First-principles data

Crystal & Space group & Method & Crystal density [g/cm3] & Average nearest-neighbour interatomic distance [Å] & Cell parameter a [Å] & b [Å] & Cell parameter along the c axis [Å] & Mean distance d_avg of the 4 nearest atoms from the Se site [Å] \\
\hline
ordered Cd0.75Hg0.25Se & Pmm2 & HSE06 & 6.079 & 2.663 & 4.355 & 8.703 & 6.153 & 2.665 \\